First-principles data

α-cobalt(0001) surface (space group P6_3/mmc) (13.9 Å slab) was studied in DFT-PBEsol, where its vacuum work function equals 5.1 eV. Experimentally, it has a work function of 5.2 eV (single crystal, (0001) face, angle-resolved photoemission).
A 2D slab of Mo1 S1 Te7 W3 (space group Pm) (2 layers thick) was studied in PBE+D3(BJ) (remark: doubtful), where its vacuum work function equals 4.4 eV.
Within DFT-PBE, a film, in (10-10) orientation, of palladium (thickness of about 14 Å, with substitution of the outermost Pd by Ru) is found to have a vacuum work function of 4.8 eV.
Au2 Cu2 In1 Sn1(100) surface (space group I4mm) (8.0 Å slab) was studied in DFT-PBEsol, where its vacuum work function equals 4.6 eV.
Within DFT-r2SCAN, B20 rhodium germanide(001) surface (space group P2_13) (9.7 Å slab) is found to have a vacuum work function of 4.6 eV.
magnesium germanium nitride(10-10) surface (space group R-3m) (5.1 Å slab) was studied in PBE+D3, where its vacuum work function equals 3.6 eV.
molybdenum phosphide(11-20) surface (space group P-6m2) (9.6 Å slab) was studied in DFT-PBE, where its vacuum work function equals 4.5 eV.
Nb1 Si4 W1(100) surface (space group Cmmm) (6.8 Å slab) was studied in DFT-r2SCAN, where its vacuum work function equals 4.2 eV.
Within DFT-PBE, the (001) surface of η-AuSn4 (space group Ccce) (13.3 Å film) is found to have a vacuum work function of 4.2 eV.
The (110) surface of Nb3W (space group Fm-3m) (9.2 Å film) was studied in DFT-PBE, where its vacuum work function equals 4.5 eV.
Within DFT-PBE, a film, in (001) orientation, of chromium (thickness: approx. 10 Å) (remark: doubtful) is found to have a vacuum work function of 4.1 eV.
C1 N2 Nb2 W1(010) surface (space group Amm2) (5.9 Å slab) was studied in DFT-PBEsol, where its vacuum work function equals 4.2 eV.